Calculated properties

With HSE06-D3(BJ)//r²SCAN+rVV10, we obtain for the reaction O-Ta(NMe2)4* + OH → O-Ta(NMe2)3(OH)* + NMe2 (ligand's substitution by a radical; following O-H* + Ta(NMe2)5 → O-Ta(NMe2)4* + HNMe2; the grafted Ta is bonded to one O of the surface) on silanol-terminated SiO2(101) in the α-cristobalite structure, αOH = 4.9 OH/nm² (single silanols only) (1.63 nm² surface cell) (remark: not checked against measurements; an electron probably moves on adsorption; the surface has already gained unpaired spins) a pre-reaction adsorption energy, negative when bound of -2.62 eV. Calculations on the etch step (*Si)3Si(OH) + HBr(g) → (*Si)3SiBr + H2O(g) (HBr replacing OH) on Si(111), with one OH on each top Si atom (1.15 nm² cell) with HSE06-D3(BJ)//r²SCAN+rVV10 with a CCSD(T) cluster correction (remark: not checked against measurements; a proton is already shared or passed in the adsorbed state) yield an initial-state adsorption energy Ead (negative for binding) of -0.46 eV. Calculations on the reaction H2O(g) → OH* + H* (dissociative adsorption) at the two atoms of one dimer (bare Ge and bare Ge) on otherwise Cl-covered Ge(001) with a (2×1) reconstruction (2.56 nm² surface cell) with r²SCAN+rVV10 (remark: not checked against measurements) yield a pre-reaction adsorption energy, negative when bound of -1.17 eV and a reaction energy relative to the separated reactants of -1.43 eV. Calculations on the etch step (*N)Si(OH)3 + H2O(g) → *NH + Si(OH)4(g) (H2O breaking the last Si-N back bond; once the site has reacted with 2 H2O) on amorphous Si3N4 with 4.3 NH2 and 4.3 NH per nm² (at the Si that starts bonded to O at 1.62, O at 1.64, O at 1.64 and N at 1.75 Å, whose 1.75 Å bond breaks, 1.16 nm² cell) with r²SCAN+rVV10 (remark: not checked against measurements; one patch of a glass that a learned potential made; one site of one small amorphous model; the surface is metastable, as it has a lower form) yield an initial-state adsorption energy Ead (negative for binding) of -0.59 eV.